{"formula": "CdSnO2", "sg": "P4mm, tetragonal", "xc": "r2SCAN+D3(BJ)", "ΔHf [eV per atom]": -1.14}
{"formula": "Hf2LuNaO6", "sg": "Pmm2, orthorhombic", "xc": "PBE", "remark": "doubtful: it includes the strain energy of another functional's geometry", "ΔHf [eV per atom]": -3.19}